Simulation summary

Formula, Space group, System, Theory, DFT (RPBE) adsorption energy for O* [eV]
Mn11Ge8, Pnma, (100) surface, RPBE, -0.58